Computed values

Calculations on a Zn atom (neighbours O at 1.93 and 1.95 Å; nearest metal Zn at 2.69 Å; 3.19 Å from the defect) with the most spin in its sphere at an O vacancy holding one H (charge 0; as H on metal; the missing O was bonded to 1 In and 2 Zn; nearest metals Zn at 1.8 Å, Zn at 1.9 Å, In at 2.7 Å, Zn at 3.2 Å and Zn at 3.7 Å) in amorphous In-Zn-O with In:Zn = 1:1 with HSE06 on r²SCAN geometries (remark: not checked against measurements; a learned potential made the glass; the isotropic part lacks core polarization; this form is never the stable one in HSE06) yield an A_iso(⁶⁷Zn) of 660 MHz, a principal ⁶⁷Zn hyperfine coupling constant of smallest magnitude of 648 MHz, an intermediate-magnitude principal value of the ⁶⁷Zn hyperfine tensor of 649 MHz and a zinc-67 principal hyperfine parameter A of largest magnitude of 682 MHz.
Calculations on a Zn atom (neighbours O at 1.91, 1.94, 1.98 and 2.02 Å; nearest metal Zn at 2.94 Å; 4.19 Å from the defect) at an O vacancy (charge +1; the missing O was bonded to 2 Ga and 2 Zn; nearest metals Zn at 1.8 Å, Zn at 1.8 Å, Ga at 2.1 Å, Ga at 2.4 Å and Ga at 3.5 Å) in amorphous Ga-Zn-O with Ga:Zn = 2:1 with HSE06 on r²SCAN geometries (remark: not checked against measurements; a learned potential made the glass; the isotropic part lacks core polarization; this form is never the stable one in HSE06) yield an A_iso(⁶⁷Zn) of 24.6 MHz, a principal ⁶⁷Zn hyperfine coupling constant of smallest magnitude of 23.7 MHz, an intermediate-magnitude principal value of the ⁶⁷Zn hyperfine tensor of 23.9 MHz and a zinc-67 principal hyperfine parameter A of largest magnitude of 26.1 MHz.
With HSE06 on r²SCAN geometries, we obtain for a Zn atom (neighbours O at 1.90, 1.99, 2.01 and 2.07 Å; nearest metal Zn at 2.81 Å; 4.48 Å from the defect) at an O vacancy holding one H (charge 0; as H on metal; the missing O was bonded to 2 Ga and 1 Zn; nearest metals Ga at 1.8 Å, Ga at 1.8 Å, Ga at 3.5 Å, Zn at 3.6 Å and Zn at 3.6 Å) in amorphous Ga-Zn-O with Ga:Zn = 1:1 (remark: not checked against measurements; a learned potential made the glass; the isotropic part lacks core polarization; this form is never the stable one in HSE06) an A_iso(⁶⁷Zn) of 12.6 MHz, a principal ⁶⁷Zn hyperfine coupling constant of smallest magnitude of 11.9 MHz, an intermediate-magnitude principal value of the ⁶⁷Zn hyperfine tensor of 12.2 MHz and a zinc-67 principal hyperfine parameter A of largest magnitude of 13.7 MHz.